First-principles data

orthorhombic RhSi (rhodium silicide) (Pnma, orthorhombic), titanium-on-silicon substitution
functional: PBEsol on r²SCAN geometries
remark: not checked against measurements
solution energy (against bulk Ti and bulk Si): 1.25 eV

GaN(10-10) surface with one terminal Ga-F bond per top-layer Ga and one terminal N-H bond per top-layer N, etch step *GaF + *NH + HF(g) + HF(g) → *GaF-F + *NH-H + HF(g) (HF splitting its H-F bond over GaF and NH, with a second HF as the proton's relay), 0.99 nm² cell
functional: r²SCAN+rVV10
remark: the saddle covers only a later part of the step
change in the cell's outward dipole (at the transition state, from the surface before the step): -0.04 e Å

Mg3CdTe4 (P-43m), C on Cd's site, an ordered alloy
functional: HSE
remark: spin-orbit coupling matters here, and is left out; the host's gap may be too narrow
transition level above valence band (+2/+1): 0.63 eV
transition level below conduction band (+2/+1): 2.12 eV
transition level above valence band (+1/0): 1.02 eV
transition level below conduction band (+1/0): 1.73 eV
transition level above valence band (0/-1): 2.14 eV
transition level below conduction band (0/-1): 0.61 eV

gas-phase reaction Ir(Me-amd)(CO)2 + H → Ir(CH3NC(CH3)NCH2)(CO)2 + H2, Me-amd: N,N'-dimethylacetamidinate
functional: transition-state theory with Eckart tunneling on ωB97M-V//ωB97X-D3(BJ)
remark: not checked against measurements
log10 of the reaction probability per collision (100 °C, high-pressure limit): -4.2
log10 of the reaction probability per collision (200 °C, high-pressure limit): -3.8
log10 of the reaction probability per collision (300 °C, high-pressure limit): -3.5
log10 of the reaction probability per collision (400 °C, high-pressure limit): -3.3

decomposition of HCl* to Cl* and H* on the (111) surface of NiSi2, Si-terminated and precovered with 5.2 Cl per nm², 1.15 nm² cell
functional: harmonic transition-state theory on rev-vdW-DF2
remark: this method missed its lab check on clean surfaces' barriers; any barrier to entering the layer is left out
log10 of the reaction probability per collision from the gas (300 °C, if the layer doesn't block it): -2.0

(Al, Ta) co-doped SrZrO3 perovskite (1 Al and 1 Ta on Zr sites per 8 f.u.), lowest arrangement found, stress-free, space group P-1, pseudocubic axes a ≤ b ≤ c, single domain at 0 K and fixed strain
functional: GGA-PBEsol
remark: not checked against measurements
permittivity between fields of ±1 MV/cm (along c): 54.0
polarization induced by 1 MV/cm (along c): 4.70 μC/cm²
energy density stored at 1 MV/cm (along c): 2.36 J/cm³

nitrogen on the oxygen site near the interface of a-Al2O3 on a-InGaZnO4, 5.2 Å into the amorphous Al2O3 from interface 2, at a site bonded to 3 Al
functional: TASK
remark: one site in one model; the same calculation in HSE06 missed its lab check
transition level above valence band of amorphous InGaZnO4 (0/-1): 1.71 eV

(100) silicon with a 2×1 dimer reconstruction and every dimer atom singly I-terminated, etch step (*Si)2(*SiI)SiI + MeOH(g) → (*Si)2(*SiI)Si(OCH3) + HI(g) (MeOH replacing I), 1.18 nm² cell
functional: transition-state theory on HSE06-D3(BJ)//r²SCAN+rVV10 with a ωB97M-V cluster correction
remark: r2SCAN+rVV10 missed its lab check on barriers; includes the strain of a crowded layer
log10 of the rate of crossing the barrier in s⁻¹ (from the gas at 1 Torr, per free site, 25 °C): -23.0
log10 of the rate of crossing the barrier in s⁻¹ (from the gas at 1 Torr, per free site, 250 °C): -13.0
log10 of the rate of crossing the barrier in s⁻¹ (from the gas at 1 Torr, per free site, 600 °C): -7.5
log10 of the rate constant of crossing the barrier in s⁻¹ (from the adsorbed state, 25 °C): -16.9
log10 of the rate constant of crossing the barrier in s⁻¹ (from the adsorbed state, 250 °C): -5.6

amorphous indium zinc oxide with an atomic In:Zn ratio of 1:5, Zn atom (bonded to 4 O; 2.50 Å from the defect) at interstitial H (charge +1; as a hydroxyl; nearest metals Zn at 2.4 Å, Zn at 2.4 Å, Zn at 2.5 Å, Zn at 2.6 Å and Zn at 2.7 Å)
functional: LAK on r²SCAN geometries
remark: such values missed their lab check; a learned potential made the glass; includes a lasting rearrangement of the glass
quadrupole coupling C_Q of ⁶⁷Zn: -16.8 MHz

the product complex of the gas-phase ligand exchange NbH3Cl2 + SiH4 → NbH4Cl + SiH3Cl, singlet
functional: ωB97X-D3(BJ)
Si-Cl distance (bond that the reaction forms): 2.08 Å
Si-Cl Mayer bond order (bond that the reaction forms): 1.12

α-cristobalite SiO2(101) with OSiMe3 and OH coverages of 2.4 and 2.4 nm⁻², F atom (in a molecule with no bond to the surface; bonded to C; one of 3 alike) of intact adsorbed CF3COOH, coverage 0.61 per nm²
functional: r²SCAN on r²SCAN+rVV10 geometries
remark: one of several forms of this termination; at best metastable, as a reacted form is lower
Bader charge of F (ground state): -0.66 e
Bader charge of F (with the core hole, counting its charge): 0.07 e
adsorbate's gain of Bader electrons with the core hole (which overstates the charge transfer): 0.06

C on Si's site near the interface of nitrided SiO2 on the polar faces of 4H-SiC, 2.7 Å into the amorphous SiO2 from interface 2, the C face, (000-1), of 4H-SiC against nitrided SiO2, at a site bonded to 4 O, Fermi level at the VBM of 4H-SiC, against graphite and Si
functional: HSE
remark: one site in one model; not checked against measurements
formation energy (charge 0): 6.70 eV

Mo(110) (clean surface), ordered monolayer of the alcohol C8H18O (R-OH → RO* + ½ H2, R = octyl), 4.09 molecules per nm², 2 per cell
functional: BEEF-vdW on rev-vdW-DF2 geometries
remark: this kind of calculation missed its lab check; such changes were mostly too negative
change in work function on coating: -1.87 eV

MgF2(110) slab, ligand transfer F* + AlCl3 → Cl* + AlFCl2, which hands Cl to a top Mg atom (originally bonded to 5 F), 1.58 nm² cell
functional: RPBE//r²SCAN+rVV10
remark: not checked against measurements
adsorption energy before reaction (negative if bound): -0.87 eV

the gas-phase oxidative addition Ni(CO)3 + N2H4 → Ni(NH2)2(CO)3
functional: r²SCAN-D4//ωB97X-D3(BJ) (ωB97X-V for some structures)
remark: the same calculation in ωB97M-V missed its lab check on transition metals' reaction enthalpies; a species has a lower, rearranged form; a species is a high-lying triplet, not what would really form
reaction enthalpy at 298 K: 116.5 kJ/mol

cubic Ge (Fd-3m, cubic), O interstitial at the 90° Shockley partial dislocation, Burgers vector 1/6⟨112⟩, line along ⟨110⟩, glide plane (111), core structure: glide set, with the single-period reconstruction, one defect per 16.1 Å of line
functional: HSE06 on r²SCAN geometries
remark: not checked against measurements; an electronic state is unsure
most stable charge state (at the core, Fermi level at mid-gap): 0.00 e
most stable charge state (in the bulk, Fermi level at mid-gap): 0.00 e

GeO2 (amorphous), one H2O molecule, at one cell's lowest site, centred 2.51 Å from the nearest atom of the undisturbed glass, closest contact H to O 1.62 Å
functional: rev-vdW-DF2 on r²SCAN+rVV10 geometries
remark: not checked against measurements; a learned potential made the glass
solution energy (from the free gas, negative if bound): -0.89 eV

fluorinated bixbyite In2O3(111), with 3.4 F per nm², reaction In* + F* + iPrOH(g) → In(OiPr)* + HF(g) at a top In atom (originally bonded to 3 O and 3 F), 1.78 nm² cell
functional: ωB97M-V//r²SCAN+rVV10
remark: not checked against measurements
reaction energy of the ligand's uptake: -0.25 eV

metal-insulator-metal stack of monoclinic (010) HfO2 with (001) TiN electrodes and an additional oxygen dose of 7.5 × 10¹⁴ atoms/cm², interstitial N (in the electrode's outer plane; nearest its centre are N at 0.0 Å, N at 1.4 Å and Ti at 2.0 Å) in a stack
functional: PBEsol on r²SCAN geometries
remark: atoms' shifts narrowly missed their lab check; one small model of the interface; includes a wider rearrangement of the stack
initial-state N 1s binding-energy shift caused by the defect (one atom 3.1 Å from the defect's centre, the higher in value of 2 sorts there): -0.15 eV
initial-state Ti 2p binding-energy shift caused by the defect (one atom 3.1 Å from the defect's centre): -0.49 eV
initial-state O 1s binding-energy shift caused by the defect (one atom 3.2 Å from the defect's centre): -0.26 eV
initial-state Ti 2p binding-energy shift caused by the defect (one atom 3.2 Å from the defect's centre): 0.13 eV

zinc blende GaP (F-43m, cubic), nitrogen-on-phosphorus substitution paired with a silicon-on-gallium substitution, charge 0, spin 1/2, about Cs symmetry, nucleus: P with 4 Ga at 2.36 to 2.38 Å, 6.13 Å from the atom with the most spin, mean of 2 alike
functional: HSE
remark: probably depends on the cell's size; the isotropic part lacks core polarization
principal ³¹P hyperfine value (smallest in size): 78.4 MHz
principal ³¹P hyperfine value (middle in size): 80.2 MHz
principal ³¹P hyperfine value (largest in size): 87.1 MHz

a shorted capacitor of polar (Pca21) ZrO2 (001) on Ti-ended TiN(111) and under Mo(110), 8 cation planes thick, rock-salt TiN and bcc Mo strained to fit the film, abrupt single-domain model, polarization counted from cubic fluorite
functional: r²SCAN+rVV10
remark: not checked against measurements; a band edge is near the Fermi level in r2SCAN+rVV10, so carriers may spill into the film; electrons in the film probably pin an interface's barrier; such voltages were far off in lab checks, mostly with the wrong sign
built-in voltage (top electron barrier minus bottom, at zero displacement field): 0.93 V

borosilicate glass (BSG) with 4 B atoms per 15 Si atoms (Si30B8O72 cell), reaction Si-O + HCl → Si-Cl + H-O of one molecule with one Si-O bond, at the bond with the lowest transition state found
functional: r²SCAN on r²SCAN+rVV10 geometries
remark: barely checked against measurements; the glass is a bond-switching model; probably about 0.2 eV too low, to judge by coupled cluster on molecules
activation barrier (from the molecule's lowest state beside the bond): 1.09 eV

Zn2SiO4 (amorphous), reaction Si-O + CH3OH → Si-OCH3 + H-O of one molecule with one Si-O bond, at one 1.66 Å bond picked as typical, with the attacked Si bonded to 4 O, and the leaving O to 2 Si and 1 Zn at angles of 120° and 121° to the bond
functional: transition-state theory on r²SCAN+rVV10
remark: not checked against measurements; a learned potential made the glass; other bonds change too; may be several orders of magnitude too high; the search is unsure in glasses with a metal; includes the molecule's move from another atom, where it may react more easily; a higher saddle may lie on the way; no tunnelling or back reaction
log10 of the rate constant in s⁻¹ (once the molecule is beside the bond, 25 °C): 1.3

amorphous In-Ga-Zn oxide (In:Ga:Zn = 3:1:1), O atom (bonded to 1 In and 2 Ga; 3.13 Å from the defect) at an O vacancy holding two H (charge +2; as one H on metal and a hydroxyl; the missing O was bonded to 1 In and 2 Ga; nearest metals Ga at 1.9 Å, Ga at 2.2 Å, In at 2.8 Å, In at 3.4 Å and In at 3.5 Å)
functional: LAK on r²SCAN geometries
remark: such values missed their lab check; a learned potential made the glass
quadrupole coupling C_Q of ¹⁷O: 5.28 MHz

orthorhombic MgZnO2 (magnesium zinc oxide) (Pmc2_1, orthorhombic), iridium-on-zinc substitution, an ordered alloy
functional: HSE
distance from the Ir atom to its nearest neighbour, O (charge 0): 2.07 Å
displacement of the Ir atom from the lattice site (charge 0): 0.17 Å
distance from the Ir atom to its nearest neighbour, O (charge -1): 1.93 Å
displacement of the Ir atom from the lattice site (charge -1): 0.63 Å

monoclinic HfO2 (P21/c), Ba on Hf's site next to W on Hf's site, charge -2, spin 1, about C1 symmetry, nucleus: Hf with 7 O at 2.04 to 2.24 Å, 3.35 Å from the atom with the most spin
functional: r²SCAN on HSE06 geometries
net spin on the atom (in its Voronoi cell): 0.007 electrons

W on Ga's site with added H near the interface of amorphous HfO2 on amorphous InGaZnO4, 1.4 Å into the amorphous InGaZnO4 from interface 1
functional: HISS
remark: one site in one model; one charge is only metastable; the glass itself may hold the carrier; includes a wider rearrangement of the stack; an unsure charge correction; not checked against measurements
transition level above valence band of amorphous InGaZnO4 (+4/+3): 4.38 eV
transition level above valence band of amorphous InGaZnO4 (+4/+2): 3.76 eV

short-circuited Ru/wz-AlN/Ru heterostructure with all layers (0001)-oriented, 8 cation planes thick, hcp Ru strained to fit the film, abrupt single-domain model, with 1 N added for each outermost cation at its top interface, polarized toward the top interface
functional: PBEsol with a finer k-mesh on r²SCAN+rVV10 geometries
remark: the same calculation in HSE06 missed its lab check
electron barrier (interface that the polarization points away from): 2.63 eV
electron barrier (interface that the polarization points toward): 2.70 eV
hole barrier (interface that the polarization points away from): 1.60 eV
hole barrier (interface that the polarization points toward): 1.52 eV

c-BN, magnesium-on-boron substitution paired with a missing nitrogen atom, charge +1, spin 1/2, about C3v symmetry, nucleus: B with 4 N at 1.55 to 1.57 Å, 2.56 Å from the atom with the most spin, mean of 3 alike
functional: HSE
remark: in a test radical the isotropic part was over 25% off the all-electron value
principal ¹¹B hyperfine value (smallest in size): 1.61 MHz
principal ¹¹B hyperfine value (middle in size): 1.65 MHz
principal ¹¹B hyperfine value (largest in size): 3.83 MHz
core-polarization part of the isotropic ¹¹B hyperfine coupling: -0.14 MHz

gas-phase oxidative addition Ir(acac)(cod) + CH4 → IrH(acac)(CH3)(cod), acac: acetylacetonate, cod: 1,5-cyclooctadiene
functional: ωB97M-V//ωB97X-D3(BJ)
remark: this method missed its lab check on transition metals' reaction enthalpies; a species has a lower, rearranged form
reaction enthalpy at 298 K: 50.4 kJ/mol
Gibbs energy of reaction at 100 °C and 1 bar: 103.1 kJ/mol
Gibbs energy of reaction at 200 °C and 1 bar: 117.3 kJ/mol
Gibbs energy of reaction at 300 °C and 1 bar: 131.2 kJ/mol
Gibbs energy of reaction at 400 °C and 1 bar: 145.0 kJ/mol

the reaction Co(EtCp)2* → Co(cyclo[C(CHCH3)CHCHCHCH])(EtCp)* + H* on Si-terminated CoSi2(111) precovered with 4.0 CH3 per nm², 1.49 nm² cell
functional: harmonic transition-state theory on r²SCAN+rVV10//rev-vdW-DF2
remark: the same calculation in rev-vdW-DF2 missed its lab check on clean surfaces' barriers; includes a transfer of charge that depends on the cell, and is probably overstated; may be too fast, as any rise to the separated fragments isn't counted
log10 of the forward rate constant in s⁻¹ (200 °C): 2.6
log10 of the forward rate constant in s⁻¹ (300 °C): 4.4
log10 of the forward rate constant in s⁻¹ (400 °C): 5.7

a shorted capacitor of polar (Pca21) Hf0.5Zr0.5O2 (001) between O-ended RuO2(100) electrodes, 8 cation planes thick, ordered alloy, rutile RuO2 strained to fit the film, abrupt single-domain model, polarization counted from cubic fluorite, with 1/2 N added for each outermost cation at its top interface, polarized away from the top interface, at the interface that the polarization points away from
functional: r²SCAN+rVV10
remark: not checked against measurements; the film reconstructed here
areal density of contacts from the film's O to the electrode's O: 1.3 per nm²
shortest length of contacts from the film's O to the electrode's O: 1.44 Å
mean length of contacts from the film's O to the electrode's O: 1.44 Å
areal density of contacts from the film's N to the electrode's Ru: 2.5 per nm²
shortest length of contacts from the film's N to the electrode's Ru: 1.84 Å
mean length of contacts from the film's N to the electrode's Ru: 1.85 Å